Calculated properties

Crystal  Theory  Remark  Result
a single Rh adatom at a B step (with a triangular microfacet) of Pd(111)  transition-state theory on PBEsol  the same calculation in r2SCAN+rVV10 missed its lab check on barriers; the adatom is metastable, as it's lower once it enters or rearranges the surface  hopping rate per path along the step edge, at its foot, at 25 °C 4700 s⁻¹; hopping rate per path along the step edge, at its foot, at 100 °C 260000 s⁻¹; hopping rate per path along the step edge, at its foot, at 250 °C 2.5e+07 s⁻¹; hopping rate per path along the step edge, at its foot, at 400 °C 3.1e+08 s⁻¹
Cu/Au(100), single adatom at a close-packed step  transition-state theory on RPBE with r²SCAN+rVV10's prefactor  the same calculation in r2SCAN+rVV10 missed its lab check on barriers  hopping rate per path along the step edge, at its foot, at 25 °C 100000 s⁻¹; hopping rate per path along the step edge, at its foot, at 100 °C 3.5e+06 s⁻¹; hopping rate per path along the step edge, at its foot, at 250 °C 2e+08 s⁻¹; hopping rate per path along the step edge, at its foot, at 400 °C 1.9e+09 s⁻¹
one Ru adatom at the A step of Hf(0001), the step with a square microfacet  transition-state theory on RPBE with PBEsol's prefactor  the same calculation in r2SCAN+rVV10 missed its lab check on barriers; the slab's magnetism may be an artefact  hopping rate per path along the step edge, at its foot, at 25 °C 0.0084 s⁻¹; hopping rate per path along the step edge, at its foot, at 100 °C 7.3 s⁻¹; hopping rate per path along the step edge, at its foot, at 250 °C 16000 s⁻¹; hopping rate per path along the step edge, at its foot, at 400 °C 1.2e+06 s⁻¹
Nb/Ir(100), single adatom at a close-packed step  transition-state theory on PBEsol with r²SCAN+rVV10's prefactor  the same calculation in r2SCAN+rVV10 missed its lab check on barriers  hopping rate per path along the step edge, at its foot, at 25 °C 0.00021 s⁻¹; hopping rate per path along the step edge, at its foot, at 100 °C 0.41 s⁻¹; hopping rate per path along the step edge, at its foot, at 250 °C 2300 s⁻¹; hopping rate per path along the step edge, at its foot, at 400 °C 270000 s⁻¹
isolated Pd atom adsorbed at the B-type ledge of Rh(111) (triangular microfacet geometry)  transition-state theory on RPBE with PBEsol's prefactor  the same calculation in r2SCAN+rVV10 missed its lab check on barriers  hopping rate per path along the step edge, at its foot, at 25 °C 5500 s⁻¹; hopping rate per path along the step edge, at its foot, at 100 °C 280000 s⁻¹; hopping rate per path along the step edge, at its foot, at 250 °C 2.6e+07 s⁻¹; hopping rate per path along the step edge, at its foot, at 400 °C 3.1e+08 s⁻¹
lone Mg adatom at a B-type step edge on the Mg(0001) surface  transition-state theory on RPBE with r²SCAN+rVV10's prefactor  the same calculation in r2SCAN+rVV10 missed its lab check on barriers; only a scale, as the barrier is under 3 kT  hopping rate per path along the step edge, at its foot, at 400 °C 2e+11 s⁻¹
W/Pt(100), single adatom at a close-packed step  transition-state theory on r²SCAN+rVV10  this method missed its lab check on barriers; the adatom is metastable, as it's lower once it enters or rearranges the surface; the prefactor is assumed, and may be tenfold off  hopping rate per path along the step edge, at its foot, at 25 °C 2.1e-08 s⁻¹; hopping rate per path along the step edge, at its foot, at 100 °C 0.00024 s⁻¹; hopping rate per path along the step edge, at its foot, at 250 °C 10 s⁻¹; hopping rate per path along the step edge, at its foot, at 400 °C 3800 s⁻¹
a single Cu adatom at a close-packed step of V(110)  transition-state theory on RPBE with PBEsol's prefactor  the same calculation in r2SCAN+rVV10 missed its lab check on barriers  hopping rate per path along the step edge, at its foot, at 25 °C 4.4e+08 s⁻¹; hopping rate per path along the step edge, at its foot, at 100 °C 2.5e+09 s⁻¹; hopping rate per path along the step edge, at its foot, at 250 °C 1.8e+10 s⁻¹; hopping rate per path along the step edge, at its foot, at 400 °C 5.4e+10 s⁻¹